Calculated properties

formula, case, functional, remark, result
α-cristobalite SiO₂(101) with 4.9 Q³ silanols/nm², "surface O atom (bonded to H and Si, and to W of the adsorbate; donating an H bond to O; 0.1 Å below the adsorbate-free surface's top heavy atom) beside the adsorbed product of the step O-WCl4* + AlHMe2 → O-WHCl3* + AlMe2Cl (earlier: WCl5 binds at O-H and loses Cl as HCl), surface coverage 0.61 nm⁻²", r2SCAN+rVV10, the product may have lower forms, bond distance R(O–H) 0.97 Å; bond distance R(O–Si) 1.66 Å; length of the O-W bond to the adsorbed species 2.52 Å; H···O distance of the donated hydrogen bond 2.17 Å
hydroxylated (0001) surface of hexagonal La₂O₃ with 10.0 OH groups per nm², "O atom (in C2H6AlO; bonded to H and Al, and to La of the surface; accepting 2 H bonds from O) of the adsorbed product of the step O-AlEt2* + H2O → O-AlEt(OH)* + C2H6 (earlier: AlEt3 monomer binds at O-H and loses Et as C2H6), surface coverage 0.83 nm⁻²", r2SCAN+rVV10, "one of several forms of this termination; the surface is metastable, as it has a lower form; the product may have lower forms", "bond distance R(O–H) 0.96 Å; bond distance R(O–Al) 1.79 Å; O(adsorbate)-La(surface) bond distance 2.82 Å; min. accepted H-bond length (H···A, donor O) 2.04 Å; Δz above the uppermost heavy atom of the adsorbate-free surface 1.0 Å"
bare (010) β-Ga₂O₃, "O atom (bonded to H and C, and to Ga of the surface; donating an H bond to O) of intact adsorbed iPrOH, surface coverage 0.73 nm⁻²", r2SCAN+rVV10, "the surface is metastable, as it has a lower form", bond distance R(O–H) 1.04 Å; bond distance R(O–C) 1.47 Å; O(adsorbate)-Ga(surface) bond distance 1.94 Å; H···O distance of the donated hydrogen bond 1.50 Å; Δz above the uppermost heavy atom of the adsorbate-free surface 1.3 Å
"OH- and H-passivated Si(100)-2×1 (one of each per dimer, OH lining one side of the row and H the other)", "surface O atom (bonded to H, and to Si of the adsorbate; donating an H bond to O; 1.5 Å above the adsorbate-free surface's top heavy atom) beside reacted SiH2 (turned into H3OSi (with OH from the slab, on Si)), surface coverage 0.85 nm⁻²", r2SCAN+rVV10, "the surface is metastable, as it has a lower form; other products may be lower", bond distance R(O–H) 0.97 Å; length of the O-Si bond to the adsorbed species 1.63 Å; H···O distance of the donated hydrogen bond 1.85 Å